crystal	space group	system	method	remark	result
protonation of adsorbed acac by CH3OH* to form Hacac* and CH3O* on Mo(110)	-	Hacac: acetylacetone (enol), acac: acetylacetonate	harmonic transition-state theory on RPBE//rev-vdW-DF2	a lower minimum lies just before the saddle	log₁₀(k_1/s⁻¹), forward step, per site with θ = 1 for each adsorbed reactant, T = 200 °C 7.7; log₁₀(k_1/s⁻¹), forward step, per site with θ = 1 for each adsorbed reactant, T = 300 °C 8.3; log₁₀(k_1/s⁻¹), forward step, per site with θ = 1 for each adsorbed reactant, T = 400 °C 8.8
ZB AlN containing 41.7% chromium (cation basis)	-	0 GPa, Al28Cr20N48 quasirandom supercell, single configuration	r2SCAN meta-GGA	not checked against measurements; an electronic state is unsure	lattice constant a 4.417 Å
4-atom Pt cluster on bare β-Si3N4(0001)	-	lowest total energy among the structures sampled, no cluster-surface reaction	r²SCAN+rVV10	this method missed its lab check; the surface is metastable, as it has a lower form	island binding energy per atom with respect to well-separated adatoms (> 0 if bound) 0.10 eV; dissociation energy for loss of one atom as an isolated adatom -0.45 eV; E_form per atom (vs. bulk metal) 0.42 eV; E_b/n relative to isolated gas-phase atoms (positive = bound) 5.69 eV; ΔE of fission into supported clusters of size 2 and 2 -0.48 eV
gas-phase cleavage of the parent ion LaCl3(PH3)⁺ into the fragment ion LaCl2(PH3)⁺ and atomic Cl	-	-	ωB97M-V//ωB97X-D3(BJ)	not checked against measurements	ΔE_diss(0 K) 1.50 eV
AlMe2(OiPr) adsorbed on α-quartz SiO2(0001) with 9.7 geminal silanols per nm²	-	coverage 0.70 per nm², intact	r²SCAN+rVV10	this method missed its lab check; counts from the monomer, though the vapour can be largely dimers	adsorption energy, defined as E(adsorbate/surface) − E(surface) − E(free adsorbate) -1.57 eV
interstitial Cl in amorphous InGaZnO4 of low density (4.75 g/cm³)	-	at a site where it rests at charge -1 as a chloride ion, with Cl bonded to In at 2.60 Å, Ga at 2.67 Å, Fermi level at the conduction band minimum, against ½Cl2	HSE06 (relaxed in HSE06)	a learned potential made the glass; not checked against measurements; one site in one model; includes a lasting rearrangement of the glass	formation energy at charge -1 -1.44 eV
the reaction Ru(PF3)5* → Ru(PF3)4* + PF3* on Ru(0001)	-	-	harmonic transition-state theory on optB88-vdW//rev-vdW-DF2	the same calculation in rev-vdW-DF2 missed its lab check on barriers; the saddle is mainly another motion than the bond's breaking	log10 of the forward rate constant in s⁻¹ at 200 °C 7.1; log10 of the forward rate constant in s⁻¹ at 300 °C 7.8; log10 of the forward rate constant in s⁻¹ at 400 °C 8.3; common logarithm of the rate constant of the back reaction in s⁻¹ per site, at 300 °C and unit coverages -15.0; reactive sticking coefficient at 300 °C (log10) -4.1
monoclinic HfO2	P21/c	Sn on Hf's site next to a vacancy of O, charge -1, spin 1/2, on the O site with 3 Hf at a mean 2.08 Å, about C1 symmetry, nucleus: Sn with 3 O at 2.12 to 2.44 Å, part of the defect and with the most spin	r²SCAN on HSE06 geometries	the isotropic part lacks core polarization	Fermi contact term of the ¹¹⁹Sn hyperfine interaction -9566 MHz; anisotropic ¹¹⁹Sn hyperfine coupling constant b (A∥ = a + 2b) -304 MHz
the reaction RhCp(CO)2* + O* → Rh(CO)2* + cyclo[CH(O)CHCHCHCH]* on Rh(111) precovered with 5.1 O per nm²	-	1.57 nm² cell	RPBE//rev-vdW-DF2	the barrier may be too low, as DFT didn't follow the whole path; DFT didn't follow the whole path	E_a relative to separately adsorbed reactants 2.43 eV
amorphous Si28B24N54C8H10 cell representing SiBCN with 8 at.% H	-	reaction Si-C + H2O → Si-OH + H-C of one molecule with one Si-C bond, at one 1.97 Å bond picked for a low product, with the attacked Si bonded to 3 N and 1 C, and the leaving C to 4 Si at angles of 94°, 115° and 116° to the bond	PBE0-D3(BJ) on r²SCAN+rVV10 geometries	the glass is a bond-switching model; this glass's gap and easiest reactions may be those of defects	calculated HOMO–LUMO gap at Γ of the initial molecule-free cell 3.82 eV
amorphous Al2O3 bearing 7.2 fluorine atoms per square nanometer	-	surface Al atom (bonded to F and 2 O, and to Cl of the adsorbate; 1.0 Å below the adsorbate-free surface's top heavy atom) beside intact adsorbed TaCl5, coverage 0.90 × 10¹⁴ cm⁻²	HSE06 ΔSCF on r²SCAN+rVV10 geometries	its lab check passed, but had no case like this; one small patch, and a learned potential made the glass; the surface is metastable, as it has a lower form; its calibration, in a metal, may not carry over; a bond of the surface opens	BE(Al 2p3/2) relative to E_vac of the surface prior to adsorption (single-line experimental calibration) 80.91 eV
Si(111), with one H on each top Si atom	-	reaction Si-H* + SiCl4 → Si-SiCl3* + HCl (ligand exchange on a hydrogen-ended surface), 1.15 nm² cell	transition-state theory on HSE06-D3(BJ)//r²SCAN+rVV10 with a CCSD(T) cluster correction	not checked against measurements	log10 surface reaction rate constant (s⁻¹, from the adsorbed state, 300 °C) -12.5; log10 surface reaction rate constant (s⁻¹, from the adsorbed state, 400 °C) -8.7
Pt-site Fe in free-standing 1T-PtSe2 single layer	-	-	HSE06 hybrid DFT	-	highest accessible stable charge state q 0.00 e; q_min (stable charge states) -1 e
adsorbed layer of CH3CH(CH3)O on Al-terminated Al3Ti(110)	-	surface cell area 1.4 nm²	rev-vdW-DF2	the surface itself rearranges; at best metastable in rev-vdW-DF2; may be far too high, as forms that rebuild the surface were set aside	electron work function at a surface coverage of 7.1 nm⁻² 2.85 eV; q_Bader per adsorbate (average, 7.1 nm⁻²) -0.94 e
ScAl3(3 3 2) slab	-	L12 structure, unreconstructed, vicinal to (111), lowest-energy edge termination in PBEsol at midway chemical potentials, whose least coordinated atom is Al with 7 neighbours, with 0.33 fewer Sc atoms per period than the crystal and its terraces would have	RPBE on rescaled PBEsol geometries	not checked against measurements	E_vac − E_F 4.1 eV
zinc-blende AlP	F-43m	F on P's site	r²SCAN with HSE06 band edges	a charge may not be stable	zero-phonon line for hole capture in charge state +1 1.19 eV; E_rel (h⁺ capture at q = +1) 0.58 eV; average phonon energy ⟨ħω⟩ for hole trapping at a defect of charge +1 32 meV; lower-bound estimate of the Huang–Rhys parameter S for hole trapping in charge state +1 18.0; classical energy barrier for hole capture by multiphonon emission at charge +1 0.16 eV; emission FWHM at 300 K for hole capture in charge state +1 0.43 eV